Calculated properties

| formula | case | functional | remark | log10 of the unblocked reaction probability per gas-surface encounter at 300 °C (no blocking by the layer) |
|---|---|---|---|---|
| Al(C2H5)3* ⟶ Al(C2H5)2* + C2H5* on Al/Co-terminated CoAl(110) with a CH2CHCH2 areal density of 2.2 per nm² | slab cell with a surface area of 0.91 nm² | harmonic transition-state theory on rev-vdW-DF2 | this method missed its lab check on clean surfaces' barriers; no saddle, as the path falls straight to the products; may be too fast, as any rise to the separated fragments isn't counted | -0.1 |
| reaction Ir(C2H4)2(acac)* → Ir(CH3C(O)CC(CH3)O)(C2H4)2* + H* on Ir(111) precovered with 2.5 acac per nm² | 1.61 nm² cell, acac: acetylacetonate | harmonic transition-state theory on rev-vdW-DF2 | this method missed its lab check on clean surfaces' barriers; the barrier may be far too high, as the path may not begin at the reactant's lowest pose; any barrier to entering the layer is left out; may be too fast, as any rise to the separated fragments isn't counted | -11.0 |